PBEsol on r2SCAN+rVV10 geometries gives an unsupported 6-cation-layer (001) slab cleaved from ferroelectric o-Hf0.5Zr0.5O2 (Pca21) (P ∥ c, Hf/Zr layer-ordered, 1×2 supercell, passivated by 2 OH⁻ on the +P face and 2 H⁺ on the −P face, 1 Ca_Hf + 1 V_O per 53 Å², dopants in the top cation layer of the +P face) (remark: not checked against measurements; includes a lasting rearrangement of the host) a doping energy per Ca atom, rock-salt CaO source and m-HfO2 sink of -0.615 eV per Ca.
r2SCAN+rVV10 gives an unsupported 6-cation-layer (001) slab cleaved from ferroelectric o-ZrO2 (Pca21) (polar axis ∥ c, per 1×2 cell of 53 Å²: 2 OH⁻ on the positive face, 2 H⁺ on the negative face, 1 Ca-for-Zr substitutions, 1 O vacancy, with Ca in the surface cation layer at the negative end of the polarization) (remark: not checked against measurements; includes a lasting rearrangement of the host) a doping energy per Ca atom, rock-salt CaO source and m-ZrO2 sink of -0.806 eV per Ca.